Simulation summary

Q: What does LAK on r²SCAN geometries give for an O atom (neighbours Ga at 1.93 Å (which has 4 O), Zn at 1.97 Å (4 O), Ga at 2.00 Å (4 O), In at 2.21 Å (5 O); 2.47 Å from the defect) at an O vacancy (charge +2; the missing O was bonded to 2 In, 1 Ga and 1 Zn; nearest metals Ga at 2.0 Å, In at 2.1 Å, Zn at 2.2 Å, In at 2.2 Å and In at 3.4 Å) in In-Ga-Zn oxide (amorphous, 3:2:1 metal atomic ratio) (remark: such values missed their lab check; a learned potential made the glass)?
A: The electric quadrupole coupling constant C_Q of the O-17 nucleus is 1.76 MHz and the EFG asymmetry parameter η is 0.74.

Task: estimate the r²SCAN on r²SCAN+rVV10 geometries result for a free-standing (101) slab of tetragonal (P42/nmc) HfO2 with 5 cation layers (indexed on a 3.6 × 3.6 × 5.2 Å cell, with 1 × (O added as a peroxide) on each face per 45 Å² cell) (remark: not checked against measurements; the bare film is only metastable).
Answer: energy to add oxygen from O2 to the adsorbate-free film as peroxide, per added atom (negative if downhill) -0.097 eV

Task: estimate the optB86b-vdW result for AbC BaC-stacked SnSSe on SnS2, with SnSSe ordered Se-Sn-S from the bottom (sites lettered from the bottom, anions in capitals, strained to a common lattice) (remark: not checked against measurements).
Answer: dipole potential step (upper vacuum relative to lower vacuum) -251.9 mV, rigid-layer shear mode frequency 18.5 1/cm and interlayer breathing mode of rigid layers 31.3 1/cm

Task: estimate the r²SCAN+rVV10 result for a single Co adatom on Cu(111) with 0.25 ML Cr substituted into the top layer (remark: this method missed its lab check on metal adatoms; functionals disagree on its spin; the added element's arrangement is assumed).
Answer: adsorption energy referenced to the isolated gas-phase atom (negative if bound) -3.346 eV

Task: estimate the DFT (PBEsol) result for substitutional tellurium in diamond cubic Si (neutral) (remark: rough, as its electronic state depends on the k-points).
Answer: Te–Si distance to the 4 nearest Si neighbors 2.66 Å

Q: What does DFT (r2SCAN) give for an O atom (bonded to 1 In and 2 Ga; 3.87 Å from the defect) at an O vacancy (charge 0; the missing O was bonded to 3 Ga; nearest metals Ga at 1.4 Å, Ga at 1.6 Å, Ga at 2.8 Å, Ga at 3.2 Å and Ga at 3.4 Å) in a-InGaO (In:Ga = 1:5) (remark: such values missed their lab check; a learned potential made the glass; the sign means little, as η is near 1)?
A: The electric quadrupole coupling constant C_Q of the O-17 nucleus is 4.20 MHz and the EFG asymmetry parameter η is 0.91.

Task: estimate the PW6B95-D3(BJ)//ωB97X-D3(BJ) result for the gas-phase oxidative addition of PH3 to the acetylacetonate complex Rh(C2H4)2(acac), yielding RhH(C2H4)2(acac)(PH2) (acac: acetylacetonate) (remark: the same calculation in ωB97M-V missed its lab check on activation energies).
Answer: ΔH‡(298 K) relative to separated reactants on the singlet surface 59.3 kJ/mol

Q: What does DD-PBE0 on HSE06 geometries give for Ca on Al's site next to Zn on Al's site in α-Al2O3 (R-3c) (charge -1, spin 1/2, about C1 symmetry, nucleus: Ca with 6 O at 2.08 to 2.34 Å, part of the defect, 4.11 Å from the atom with the most spin) (remark: the isotropic part lacks core polarization)?
A: The A_iso(⁴³Ca) is -11.8 MHz and the anisotropic ⁴³Ca hyperfine constant b (A∥ = a + 2b) is -3.38 MHz.

Q: What does rev-vdW-DF2 give for boron replacing one tantalum atom 3.7 Å below the nitrogen-terminated (10-11) face of ε-phase TaN (B relaxes off the site)?
A: The nearest B–Ta separation is 2.30 Å.

Q: What does DFT (r2SCAN) give for diffusion of the Mo_W-V_W complex in W (Im-3m) (path: the lowest for long-range travel) (remark: a rival form or path lies close; the same calculation in PBEsol missed its lab check)?
A: The lowest principal value of the elastic dipole difference, saddle point minus orientation-averaged ground state (positive = expansive) is -4.5 eV, the second-largest eigenvalue of the migration dipole tensor P_sad − ⟨Pgs⟩, ground state averaged over its orientations, positive sign for dilation is 4.6 eV and the maximum eigenvalue of the elastic dipole difference P_saddle − ⟨Pgs⟩, with ⟨ ⟩ the average over orientations (positive = expansive) is 4.7 eV.

Task: estimate the LAK on r²SCAN geometries result for an O atom (bonded to 2 Ga and 1 Zn; 3.21 Å from the defect) at an O vacancy holding two H (charge +2; as one H on metal and a hydroxyl; the missing O was bonded to 1 Ga and 2 Zn; nearest metals Ga at 1.7 Å, Zn at 2.1 Å, Zn at 2.1 Å, Zn at 2.9 Å and Zn at 3.8 Å) in a-GaZnO (Ga:Zn = 1:1) (remark: such values missed their lab check; a learned potential made the glass).
Answer: electric quadrupole coupling constant C_Q of the O-17 nucleus 4.39 MHz

Task: estimate the r²SCAN on HSE06 geometries result for a hafnium atom occupying a silicon lattice site complexed with a magnesium atom occupying a silicon lattice site in alpha-quartz O2Si (P3221) (charge -1, spin 1/2, about C1 symmetry, nucleus: Si with 4 O at 1.61 to 1.62 Å, 3.14 Å from the atom with the most spin) (remark: HSE06, which gave the structure, may spread the hole too far).
Answer: ∫(ρ↑ − ρ↓) dV over the atom's Voronoi cell 0.000 electrons

Task: estimate the HSE06 (partly with r²SCAN force constants) + T-matrix and Boltzmann transport result for a gadolinium atom occupying a gallium lattice site in GaInO4Zn (R3m) (ordered model, neutral, 1e20 defects/cm³) (remark: the same calculation in r2SCAN missed its lab check; the real, disordered material conducts heat much less well).
Answer: mean defect-induced phonon scattering rate at 0.5 THz 0.014 ns⁻¹, mean defect-induced phonon scattering rate at 1 THz 0.31 ns⁻¹, mean defect-induced phonon scattering rate at 1.5 THz 2.9 ns⁻¹, mean defect-induced phonon scattering rate at 2 THz 24 ns⁻¹, mean defect-induced phonon scattering rate at 3 THz 59 ns⁻¹ and mean defect-induced phonon scattering rate at 4 THz 33 ns⁻¹

Task: estimate the LAK on r²SCAN geometries result for a Ga atom (bonded to 5 O; 3.37 Å from the defect) at an O vacancy (charge +2; the missing O was bonded to 2 Ga; nearest metals Ga at 2.5 Å, Ga at 2.9 Å, Ga at 3.2 Å, Ga at 3.4 Å and Ga at 3.6 Å) in amorphous Ga2O3 (remark: such values missed their lab check; a learned potential made the glass; includes a lasting rearrangement of the glass).
Answer: ⁷¹Ga quadrupole coupling C_Q (eQV_zz/h) -20.8 MHz

Q: What does HISS give for an iridium atom occupying an indium lattice site in bixbyite In2O3 (on the In site with 6 O neighbours at a mean 2.18 Å, net spin 2 μB at charge +2 and 1 μB at charge +1) (remark: the host also self-traps holes; from an extrapolated curve; such barriers missed their lab check, and real ones can be far lower)?
A: The classical activation energy for hole capture at charge +1, from the CC diagram is 0.15 eV.

Q: What does optB86b-vdW on r²SCAN geometries give for a tin atom occupying a niobium lattice site in NNb2 (P-31m) (remark: not checked against measurements)?
A: The Sn impurity formation energy, referenced to bulk Sn and bulk Nb is 3.16 eV.

Task: estimate the HSE06-D3(BJ)//r²SCAN+rVV10 result for the ligand transfer F* + MoO2Cl2 → Cl* + MoO2FCl, which hands Cl to a top La atom (originally bonded to 9 F) on (0001)-oriented LaF3 surface (1.33 nm² cell) (remark: r2SCAN+rVV10 missed its lab check on barriers; a higher saddle may lie on the way; a lower path may exist; a more strongly bound state lies off this path; other bonds change too).
Answer: overall activation barrier including product desorption (maximum energy increase from any state to a subsequent one) 1.38 eV

Q: What does DFT (r2SCAN) give for an O atom (bonded to 2 Ga and 1 Zn; to 1 Ga and 2 Zn without the defect; 2.63 Å from the defect) at an O vacancy holding one H (charge -1; as H on metal; the missing O was bonded to 1 Ga and 2 Zn; nearest metals Zn at 1.4 Å, Ga at 1.6 Å, Zn at 2.3 Å, Zn at 3.2 Å and Zn at 3.3 Å) in a-GaZnO (Ga:Zn = 1:2) (remark: not checked against measurements; a learned potential made the glass; metals trap two of the electrons, and in HSE06 such forms are almost never as stable as charge +1; without the cell's charged background, about 0.2 eV higher per unit of positive charge; with the core hole its sign may differ)?
A: The initial-state oxygen 1s core-electron binding energy minus its mean value in the film without defects is -0.42 eV and the O 1s binding energy shift without final-state effects, relative to the same atom in the absence of the defect is 0.07 eV.

Task: estimate the ωB97M-V/C-PCM//B3LYP-D4 result for the cleavage of the Ge–O bond by HF in water for the Ge(OH)3-OSiH3 cluster model of oxidized SiGe (1 further explicit water, etchant at 1 mol/L, associative path) (remark: this method missed its lab check).
Answer: ΔG‡(25 °C, largest rise from reactants or any earlier minimum) 44.8 kJ/mol and base-10 logarithm of the per-bond Eyring rate in s⁻¹ at 25 °C and an etchant concentration of 1 mol L⁻¹ 4.9

Q: What does DFT (r2SCAN) give for Si3W5 (I4/mcm) (W5Si3-type structure, in tension along [001], other stresses relaxed) (remark: past the first instability in r2SCAN)?
A: The true stress at 22.5% tensile strain is 29.3 GPa, the true stress at 25% tensile strain is 29.8 GPa, the true stress at 27.5% tensile strain is 30.4 GPa, the true stress at 30% tensile strain is 31.0 GPa, the true stress at 32.5% tensile strain is 31.5 GPa and the true stress at 35% tensile strain is 32.0 GPa.

Q: What does HSE06 on r²SCAN geometries give for an In atom (neighbours O at 2.24, 2.24, 2.26, 2.28, 2.31 and 2.36 Å; H at 1.91 Å; nearest metal Ga at 3.33 Å; 1.91 Å from the defect) at an O vacancy holding one H (charge +1; as H on metal; the missing O was bonded to 4 In; nearest metals In at 2.0 Å, In at 2.3 Å, In at 2.4 Å, In at 2.5 Å and In at 3.3 Å) in a-InGaO (In:Ga = 2:1) (remark: such values missed their lab check, which had only other elements; a learned potential made the glass; includes a lasting rearrangement of the glass; the sign means little, as η is near 1)?
A: The ¹¹⁵In NMR quadrupolar coupling parameter C_Q is -129 MHz and the EFG asymmetry parameter η is 0.91.

Task: estimate the ωB97M-V/SMD//B3LYP-D4 result for the second transition state in the aqueous oxidation of the Si-C bond of Si(OH)2F-CH3 (a cluster model of a low-k organosilicate) by H2O2 (3 further explicit waters, etchant at 1 mol/L, multistep oxidation; at this point: C-O forms, Si-C breaks and O-O breaks) (remark: probably too high, as this functional overestimates saddles with a long O-O bond).
Answer: Wiberg bond order (WBO) of the silicon–carbon bond to the leaving group 0.55, IAO atomic charge at the Si centre 1.87 e and IAO charge on the leaving C -0.80 e

Task: estimate the DFT (r2SCAN) result for an unsupported Ø 1.14 nm nanowire with [110] axial orientation, made of AlTi (P4/mmm) (indices of the four-atom cell, 18 atoms per repeat, as Al9Ti9, 300 K, current along the wire) (remark: not checked against measurements; magnetic here, unlike the bulk, perhaps spuriously; another spin state competes).
Answer: ballistic conductance for a Fermi level shift of -0.2 eV 6.27 G₀, ballistic conductance for a Fermi level shift of -0.1 eV 5.10 G₀, ballistic conductance for a Fermi level shift of +0.1 eV 4.80 G₀ and ballistic conductance for a Fermi level shift of +0.2 eV 5.18 G₀

Q: What does ωB97M-V//ωB97X-D3(BJ) give for gas-phase ligand exchange between RhHCl2 and SiH4 to form RhH2Cl and SiH3Cl?
A: The Eckart tunneling correction factor at 100 °C for the highest transition state on the triplet path is 1.1, the Eckart tunneling correction factor at 200 °C for the highest transition state on the triplet path is 1, the Eckart tunneling correction factor at 300 °C for the highest transition state on the triplet path is 1 and the Eckart tunneling correction factor at 400 °C for the highest transition state on the triplet path is 1.